Computed values

monoclinic (P21/c) HfO2 with Gd on 12.5% of the cation sites and compensating vacancies on 3.12% of the O sites, clamped to the polar phase's (001) plane at 0% biaxial strain, in its own lowest orientation, one quasi-random Hf28Gd4O62 cell / PBEsol (remark: not checked against measurements) / shortest cell edge in the pseudocubic setting: 5.063 angstrom / pseudocubic lattice parameter bpc, with apc ≤ bpc ≤ cpc: 5.250 angstrom / longest cell edge in the pseudocubic setting: 5.307 angstrom
m-phase Hf0.5Zr0.5O2 (P21/c) with a cerium content of 12.5% of all cations, fully relaxed, single Hf14Zr14Ce4O64 SQS / LDA / shortest cell edge in the pseudocubic setting: 5.132 angstrom / pseudocubic lattice parameter bpc, with apc ≤ bpc ≤ cpc: 5.196 angstrom / longest cell edge in the pseudocubic setting: 5.279 angstrom
P42/nmc tetragonal HfO2, Y on 6.25% of cation sites, compensating O vacancies on 1.56% of O sites, on a (001) polar-phase template at -2% epitaxial strain, in its own energetically favored orientation, one Hf30Y2O63 quasirandom configuration / LDA (remark: not checked against measurements) / shortest cell edge in the pseudocubic setting: 4.893 angstrom / pseudocubic lattice parameter bpc, with apc ≤ bpc ≤ cpc: 5.065 angstrom / longest cell edge in the pseudocubic setting: 5.090 angstrom
antipolar orthorhombic (Pbca) Hf0.5Zr0.5O2 with Sc on 6.25% of the cation sites and compensating vacancies on 1.56% of the O sites, clamped to the polar phase's (001) plane at +3% biaxial strain, in its own lowest orientation, one quasi-random Hf15Zr15Sc2O63 cell / r2SCAN (remark: not checked against measurements) / shortest cell edge in the pseudocubic setting: 4.913 angstrom / pseudocubic lattice parameter bpc, with apc ≤ bpc ≤ cpc: 5.202 angstrom / longest cell edge in the pseudocubic setting: 5.415 angstrom
monoclinic P21/c Hf0.5Zr0.5O2 co-doped with Y (6.25%) and Ta (6.25%) on the cation sublattice, fully relaxed, single Hf14Zr14Y2Ta2O64 SQS / HSE06 (remark: not checked against measurements) / shortest cell edge in the pseudocubic setting: 5.148 angstrom / pseudocubic lattice parameter bpc, with apc ≤ bpc ≤ cpc: 5.191 angstrom / longest cell edge in the pseudocubic setting: 5.321 angstrom
monoclinic (P21/c) Hf0.5Zr0.5O2 with Y on 6.25% and Ge on 3.12% of cation sites and compensating vacancies on 1.56% of O sites, fully relaxed, single Zr15Hf14Y2GeO63 SQS / r2SCAN+rVV10 (remark: not checked against measurements) / shortest cell edge in the pseudocubic setting: 5.144 angstrom / pseudocubic lattice parameter bpc, with apc ≤ bpc ≤ cpc: 5.210 angstrom / longest cell edge in the pseudocubic setting: 5.298 angstrom
monoclinic P21/c ZrO2 co-doped with Lu (6.25%) and Nb (6.25%) on the cation sublattice, fully relaxed, single Zr28Lu2Nb2O64 SQS / LDA (remark: not checked against measurements) / shortest cell edge in the pseudocubic setting: 5.082 angstrom / pseudocubic lattice parameter bpc, with apc ≤ bpc ≤ cpc: 5.181 angstrom / longest cell edge in the pseudocubic setting: 5.236 angstrom
antipolar orthorhombic (Pbca) HfO2 with Ca on 3.12% of the cation sites, compensating vacancies on 1.56% of the O sites and uncompensated vacancies on 1.56% of the O sites, stress-free, one quasi-random Hf31CaO62 cell / r2SCAN+rVV10 (remark: not checked against measurements) / shortest cell edge in the pseudocubic setting: 4.992 angstrom / pseudocubic lattice parameter bpc, with apc ≤ bpc ≤ cpc: 5.060 angstrom / longest cell edge in the pseudocubic setting: 5.220 angstrom
HfO2 in the tetragonal P42/nmc phase with 9.38% anion-site N substitution and compensating vacancies on 4.69% of the O sites, no applied stress or strain, modeled with a Hf32O55N6 cell / r2SCAN (remark: not checked against measurements; the tetragonal cell is distorted, and is tetragonal only on average; the atoms moved further after the cell was relaxed, which leaves some stress) / shortest cell edge in the pseudocubic setting: 5.062 angstrom / pseudocubic lattice parameter bpc, with apc ≤ bpc ≤ cpc: 5.076 angstrom / longest cell edge in the pseudocubic setting: 5.133 angstrom
tetragonal P42/nmc ZrO2 with Y and Mo substituting 12.5% and 6.25% of the cations, respectively, fully relaxed, single Zr26Y4Mo2O64 SQS / r2SCAN+rVV10 (remark: not checked against measurements) / shortest cell edge in the pseudocubic setting: 5.113 angstrom / pseudocubic lattice parameter bpc, with apc ≤ bpc ≤ cpc: 5.131 angstrom / longest cell edge in the pseudocubic setting: 5.213 angstrom
ZrO2 (T phase, P42/nmc symmetry), lattice-matched to the polar phase's (101) plane under 0% biaxial strain, in its own preferred orientation by energy / r2SCAN (remark: not checked against measurements) / shortest cell edge in the pseudocubic setting: 5.072 angstrom / pseudocubic lattice parameter bpc, with apc ≤ bpc ≤ cpc: 5.100 angstrom / longest cell edge in the pseudocubic setting: 5.235 angstrom
tetragonal (P42/nmc) ZrO2 with Ce on 6.25% of the cation sites, clamped to the polar phase's (111) plane at -2% biaxial strain, in its own lowest orientation, one quasi-random Zr30Ce2O64 cell / r2SCAN (remark: not checked against measurements; the tetragonal cell has distorted in this method) / shortest cell edge in the pseudocubic setting: 5.170 angstrom / pseudocubic lattice parameter bpc, with apc ≤ bpc ≤ cpc: 5.176 angstrom / longest cell edge in the pseudocubic setting: 5.306 angstrom
Hf0.5Zr0.5O2 (T phase, P42/nmc symmetry), on a (001) polar-phase template at -2% epitaxial strain, in its own energetically favored orientation, one Hf16Zr16O64 quasirandom configuration / r2SCAN+rVV10 (remark: not checked against measurements) / shortest cell edge in the pseudocubic setting: 4.939 angstrom / pseudocubic lattice parameter bpc, with apc ≤ bpc ≤ cpc: 5.145 angstrom / longest cell edge in the pseudocubic setting: 5.209 angstrom
antipolar orthorhombic (Pbca) HfO2 with Mg on 3.12% of the cation sites and compensating vacancies on 1.56% of the O sites, clamped to the polar phase's (001) plane at 0% biaxial strain, in its own lowest orientation, one quasi-random Hf31MgO63 cell / r2SCAN+rVV10 (remark: not checked against measurements) / shortest cell edge in the pseudocubic setting: 5.015 angstrom / pseudocubic lattice parameter bpc, with apc ≤ bpc ≤ cpc: 5.047 angstrom / longest cell edge in the pseudocubic setting: 5.223 angstrom
monoclinic P21/c ZrO2 co-doped with Sc (3.12%) and V (3.12%) on the cation sublattice, fully relaxed, single Zr30ScVO64 SQS / r2SCAN (remark: not checked against measurements) / shortest cell edge in the pseudocubic setting: 5.148 angstrom / pseudocubic lattice parameter bpc, with apc ≤ bpc ≤ cpc: 5.194 angstrom / longest cell edge in the pseudocubic setting: 5.352 angstrom
polar orthorhombic (Pca21) ZrO2 with Sr on 3.12% of the cation sites and compensating vacancies on 1.56% of the O sites, on a (001) polar-phase template at +2% epitaxial strain, in its own energetically favored orientation, one Zr31SrO63 quasirandom configuration / LDA (remark: not checked against measurements) / shortest cell edge in the pseudocubic setting: 4.956 angstrom / pseudocubic lattice parameter bpc, with apc ≤ bpc ≤ cpc: 5.122 angstrom / longest cell edge in the pseudocubic setting: 5.327 angstrom
Si-doped polar orthorhombic ZrO2 (Pca2₁) with Si on 6.25% of cation sites, on a (001) polar-phase template at +2% epitaxial strain, in its own energetically favored orientation, one Zr30Si2O64 quasirandom configuration / r2SCAN+rVV10 (remark: not checked against measurements; the best-oriented polar phase is strongly distorted) / shortest cell edge in the pseudocubic setting: 4.995 angstrom / pseudocubic lattice parameter bpc, with apc ≤ bpc ≤ cpc: 5.150 angstrom / longest cell edge in the pseudocubic setting: 5.412 angstrom
polar orthorhombic (Pca21) Hf0.5Zr0.5O2 with Al on 6.25% of the cation sites and compensating vacancies on 1.56% of the O sites, clamped to the polar phase's (001) plane at -1% biaxial strain, in its own lowest orientation, one quasi-random Hf15Zr15Al2O63 cell / r2SCAN+rVV10 (remark: not checked against measurements) / shortest cell edge in the pseudocubic setting: 4.969 angstrom / pseudocubic lattice parameter bpc, with apc ≤ bpc ≤ cpc: 5.081 angstrom / longest cell edge in the pseudocubic setting: 5.188 angstrom